Calculated properties

Compound	Space group	Functional	Theoretical density [g/cc]	Mean nearest-neighbor separation [Å]	Unit-cell parameter a [Å]	Lattice parameter b [Å]	Unit cell dimension c [Å]	Lattice parameter β (conventional cell) [degrees]
Ge6SnSi3C6	Pm	DFT (r2SCAN)	5.231	2.009	5.862	6.843	5.936	108.6
Re3S3Se2Te	Cm	r2SCAN+rVV10	8.613	2.445	17.36	3.228	6.702	105.1